compound; symmetry; functional; result
YScAgAu; F-43m; r²SCAN; "bare Drude plasma energy 4.45 eV; lowest plasmon energy ħω_pl 11.68 eV; localised surface plasmon Q factor (−ε1/ε2) for 633 nm light 0.70; solar absorptance αs (opaque) 40 %; daylight transmission at 10 nm thickness 57 %; average interband contribution to Im(ε) in the 800–2500 nm range 26"
Sr₂Pd₃Bi₅; Cmc2₁, no. 36; r²SCAN+rVV10; "ħω_p 2.14 eV; √⟨v_F²⟩ 3.64 ×10⁵ m/s; ρ0 × λ 42.7 ×10⁻¹⁶ Ω m²; smallest principal plasma frequency 1.56 eV; largest intraband plasma frequency 2.54 eV; product of bulk resistivity and mean free path (ρ0λ) along the optimal axis 32.5 ×10⁻¹⁶ Ω m²"
FePd₆Cu₅; Cmmm, no. 65; r²SCAN; "ħω_p 4.89 eV; √⟨v_F²⟩ 6.33 ×10⁵ m/s; ρ0 × λ 15.6 ×10⁻¹⁶ Ω m²; smallest principal plasma frequency 4.71 eV; largest intraband plasma frequency 5.10 eV; product of bulk resistivity and mean free path (ρ0λ) along the optimal axis 13.3 ×10⁻¹⁶ Ω m²"
AgZn₃(CO₃)₄; C2, no. 5; r²SCAN; "m*_DOS (electrons) 7.1 m_e; 300 K effective density of conduction-band states NC 4.7e+20 cm⁻³; CB1–CB2 separation within the CBM spin channel 4.15 eV; effective mass of holes 3.8 m_e; hole density-of-states effective mass 6.0 m_e; Nv at room temperature 3.7e+20 cm⁻³"
Nb₂MoSb; Ama2, no. 40; r²SCAN; "main component Vzz of the EFG tensor at Mo -1.09 ×10²¹ V/m²; Mo-site field-gradient asymmetry parameter 0.51; absolute value of the nuclear quadrupole coupling constant of molybdenum 0.582 MHz; maximum molybdenum nuclear quadrupole resonance (NQR) frequency 0.167 MHz; main component Vzz of the EFG tensor at Sb -2.64 ×10²¹ V/m²; Sb-site field-gradient asymmetry parameter 0.35"
BeB2H6; Ibam; r²SCAN+rVV10; "avg. Bader charge (Be) 1.70 e; avg. Bader charge (B) 1.03 e; avg. Bader charge (H) -0.63 e"
AgGaGeS₄; P1, no. 1; r²SCAN; "second-order elastic constant C45 -2.5 GPa; second-order elastic constant C46 0.3 GPa; second-order elastic constant C56 0.4 GPa"
Ir₇Zn₅B₃; Pmma, no. 51; r²SCAN; V/N 12 Å^3/atom
Sc₆AuC₄; Cmcm, no. 63; r²SCAN; "CIE 1976 lightness 73; a* -2; b* 2; C*ab 3"
Li2PbMnF6; R3; r²SCAN+U; "avg. Bader charge (Li) 0.92 e; avg. Bader charge (Pb) 1.61 e; avg. Bader charge (Mn) 1.64 e; avg. Bader charge (F) -0.85 e"
WFe2Be; Fm-3m; r²SCAN; "minimum Fe–Be interatomic distance 2.48 Å; minimum W–Fe interatomic distance 2.48 Å"
Zr3Ti; P63/mmc; r²SCAN; "reflectance (λ = 450 nm) 61 %; reflectance (λ = 550 nm) 65 %; reflectance (λ = 633 nm) 62 %; reflectance (λ = 650 nm) 62 %"
K2Cu2NiF6; C2/m; r²SCAN+U; calculated band gap 1.4 eV
Cu2ZrSe2S; C2/m; r²SCAN; "main component Vzz of the EFG tensor at Zr -5.64 ×10²¹ V/m²; Zr-site field-gradient asymmetry parameter 0.15; absolute value of the nuclear quadrupole coupling constant of zirconium 24.0 MHz; maximum zirconium nuclear quadrupole resonance (NQR) frequency 7.16 MHz; main component Vzz of the EFG tensor at S -7.23 ×10²¹ V/m²; S-site field-gradient asymmetry parameter 0.22"
Na₂HfGeTe₄; P2/m, no. 10; r²SCAN + spin-orbit coupling; "valence-band spin splitting 0.00 meV; valence-band spin-splitting strength αv 0.00 eV Å; conduction band spin-splitting energy 0.00 meV; linear spin-splitting coefficient of the conduction band 0.00 eV Å"
AgCrHfS₄; Imma, no. 74; r²SCAN; "rigidity modulus 28.0 GPa; elastic modulus 75.3 GPa; Poisson coefficient 0.35; density 5.43 g/cm^3; bulk modulus −V(∂P/∂V) 81.0 GPa; universal anisotropy 0.58"